Simulation summary

crystal, system, method, remark, bond length O-Hf [Å], bond length O-Mo (to the adsorbate) [Å], hydrogen-bond length from H to its acceptor (accepted from O) [Å]
OH-terminated amorphous HfO2 (6.7 OH nm⁻²), "surface O atom (bonded to Hf, and to Mo of the adsorbate; accepting an H bond from O; level with the adsorbate-free surface's top heavy atom) beside reacted MoOCl4 (split into Cl3MoO (on O) and Cl (on Hf)), surface concentration Γ = 0.84 nm⁻²", r2SCAN+rVV10, "one small patch, and a learned potential made the glass; other products may be lower", 2.15, 1.83, 1.49